* amorphous SiO2 with 4.1×10¹⁴ OH/cm², tetrakis(ethylmethylamido)hafnium adsorbed on a full inhibitor layer of butylphosphonic acid (bound by BuPO3H2 + OH* → PC4H10O3* + H2O; 3.4 per nm²), 1.45 nm² cell, gas at 10 Pa: transition-state theory on rev-vdW-DF2//r2SCAN+rVV10 (remark: not checked against measurements; one patch of a glass that a learned potential made; the slab has a lower form; with estimated vibrations) log10 of the equilibrium site occupancy (fraction of sites) by the intact molecule at 250 °C, neglecting reactions -8.8